Simulation summary

## POFCl₂ (P2₁/c, #14)
r²SCAN+D3(BJ) results
ΔE_f: -1.72 eV atom⁻¹

## B₅PAs₃Sb (R3m, #160)
GGA-PBEsol results
hole eff. mass (directional harmonic avg.): 0.291 m₀
arithmetic mean of the Voigt and Reuss shear moduli: 119.1 GPa
VRH Young's modulus: 276.4 GPa
elastic stiffness constant C11: 303.9 GPa
elastic stiffness constant C12: 55.89 GPa

## Na₂UF₈ (I4/mmm, #139)
MGGAC results
remark: doubtful
electron effective mass: 5.66 m₀

## MnFePt2Ni4 (P-4m2)
r²SCAN results
mean atomic volume: 12.5 A^3/atom

## Ti4O5 (I4/m), +3% uniaxial strain along [001]
PET-OMAD-S (machine-learned potential) results
strain energy: 11.18 meV/atom
uniaxial tensile stress (negative in compression): 11.64 GPa

## 3R-copper indium oxide, +1.12% shear strain between [0001] and [11-20]
r²SCAN results
strain energy: 0.101 meV/atom
stress in shear: 0.212 GPa

## 1T-tin diselenide, +1.5% biaxial strain in the (10-10) plane, other dimensions held
MS-PBEl results
electron effective mass: 0.41 m₀
experiment: SnSe2 (P-3m1): electron mass = 0.4 m_e (single crystal, effective mass, n-type, uncertainty 0.2)

## TaPt₅ (C2/m, #12)
SOGGA results
ΔE_f: -0.54 eV atom⁻¹